Calculated properties

trigonal ZnSiN₂ (P3m1, no. 156) by PET-OMAD-S (machine-learned potential) → modulus of rigidity (Hill average) 93.90 GPa, aggregate Young's modulus Y (VRH) 240.4 GPa, elastic stiffness constant C11 322.2 GPa, elastic stiffness constant C12 123.6 GPa, elastic stiffness constant C13 90.53 GPa, elastic stiffness constant C33 388.7 GPa
trigonal ordered In₀.₅Ga₀.₅Sb₀.₃₇₅As₀.₆₂₅ (P3m1, no. 156) by MACE-MPA-0 (machine-learned potential) → modulus of rigidity (Hill average) 23.21 GPa, aggregate Young's modulus Y (VRH) 60.17 GPa, elastic stiffness constant C11 78.96 GPa, elastic stiffness constant C12 37.55 GPa, elastic stiffness constant C13 27.16 GPa, elastic stiffness constant C33 101.7 GPa
B32 LiCd by PET-OMAD-S (machine-learned potential) → modulus of rigidity (Hill average) 17.38 GPa, aggregate Young's modulus Y (VRH) 45.77 GPa, elastic stiffness constant C11 49.00 GPa, elastic stiffness constant C12 38.01 GPa, elastic stiffness constant C44 35.67 GPa, Hill-averaged Poisson ratio 0.317
tetragonal YSiGeNbO₈ (I-4m2, no. 119) by SevenNet-l3i5 (machine-learned potential) → modulus of rigidity (Hill average) 80.76 GPa, aggregate Young's modulus Y (VRH) 212.8 GPa, elastic stiffness constant C11 346.0 GPa, elastic stiffness constant C12 81.72 GPa, elastic stiffness constant C13 130.3 GPa, elastic stiffness constant C33 387.0 GPa
Al2TaNbO8 (Pnc2) by MACE-MPA-0 (machine-learned potential) → modulus of rigidity (Hill average) 107.4 GPa, aggregate Young's modulus Y (VRH) 276.6 GPa, Hill-averaged Poisson ratio 0.287, aggregate compressional wave velocity VP 7.703 km s⁻¹, speed of sound (shear waves, polycrystal) 4.208 km s⁻¹, θD from elastic constants 640.1 K
ZnGeAs2 (P-4m2) by SevenNet-0 (machine-learned potential) → modulus of rigidity (Hill average) 18.09 GPa, aggregate Young's modulus Y (VRH) 49.18 GPa, total energy with respect to the I-42d structure 1.05 meV/atom, Hill-averaged Poisson ratio 0.359, aggregate compressional wave velocity VP 4.031 km s⁻¹, speed of sound (shear waves, polycrystal) 1.888 km s⁻¹; vs lab value: ZnGeAs2 (I-42d): transverse speed of sound = 2.73 km/s
rhombohedral ScBiFe₂O₆ (R3, no. 146) by MACE-MPA-0 (machine-learned potential) → modulus of rigidity (Hill average) 54.05 GPa, aggregate Young's modulus Y (VRH) 142.6 GPa, elastic stiffness constant C11 237.8 GPa, elastic stiffness constant C12 123.6 GPa, elastic stiffness constant C13 80.41 GPa, elastic stiffness constant C33 169.5 GPa
trigonal CuCo₆Ni₅ (P3m1, no. 156) by EAM (force field) → modulus of rigidity (Hill average) 69.45 GPa, aggregate Young's modulus Y (VRH) 182.9 GPa, elastic stiffness constant C11 275.5 GPa, elastic stiffness constant C12 141.8 GPa, elastic stiffness constant C13 92.43 GPa, elastic stiffness constant C33 295.0 GPa
orthorhombic MgCo₂O₃ (Imm2, no. 44) by SevenNet-0 (machine-learned potential) (remark: not the ground state) → modulus of rigidity (Hill average) 28.04 GPa, aggregate Young's modulus Y (VRH) 77.44 GPa, Hill-averaged Poisson ratio 0.381, aggregate compressional wave velocity VP 5.821 km s⁻¹, speed of sound (shear waves, polycrystal) 2.555 km s⁻¹, θD from elastic constants 372.5 K
antiperovskite ZnCNi₃ by MACE-MPA-0 (machine-learned potential) → modulus of rigidity (Hill average) 69.48 GPa, aggregate Young's modulus Y (VRH) 184.8 GPa, elastic stiffness constant C11 324.8 GPa, elastic stiffness constant C12 109.7 GPa, elastic stiffness constant C44 51.49 GPa, Hill-averaged Poisson ratio 0.330
orthorhombic ScTaO₄ (Cmmm, no. 65) by MACE-MPA-0 (machine-learned potential) → modulus of rigidity (Hill average) 89.83 GPa, aggregate Young's modulus Y (VRH) 232.4 GPa
tetragonal CoPt₂Ni (I-4m2, no. 119) by SevenNet-l3i5 (machine-learned potential) → modulus of rigidity (Hill average) 74.63 GPa, aggregate Young's modulus Y (VRH) 202.6 GPa, elastic stiffness constant C11 281.5 GPa, elastic stiffness constant C12 219.3 GPa, elastic stiffness constant C13 207.2 GPa, elastic stiffness constant C33 297.6 GPa
In5Al2N7 (C2) by GFN1-xTB (tight binding) → modulus of rigidity (Hill average) 35.13 GPa, aggregate Young's modulus Y (VRH) 92.12 GPa
SnSi4C5 (P3m1) by MACE-MPA-0 (machine-learned potential) → modulus of rigidity (Hill average) 125.9 GPa, aggregate Young's modulus Y (VRH) 310.4 GPa, elastic stiffness constant C11 379.4 GPa, elastic stiffness constant C12 102.5 GPa, elastic stiffness constant C13 81.79 GPa, elastic stiffness constant C33 450.1 GPa
CsCl-type SiRu (Pm-3m) by r2SCAN+SOC → modulus of rigidity (Hill average) 123.7 GPa, aggregate Young's modulus Y (VRH) 323.7 GPa, elastic stiffness constant C11 554.8 GPa, elastic stiffness constant C12 145.9 GPa, elastic stiffness constant C44 87.24 GPa, Hill-averaged Poisson ratio 0.309
rhombohedral ScAlO₃ (R32, no. 155) by PBE → modulus of rigidity (Hill average) 100.3 GPa, aggregate Young's modulus Y (VRH) 257.4 GPa, elastic stiffness constant C11 357.9 GPa, elastic stiffness constant C12 151.1 GPa, elastic stiffness constant C13 116.5 GPa; vs lab value: ScAlO3 (perovskite, Pnma): shear modulus = 140 GPa (isotropic aggregate)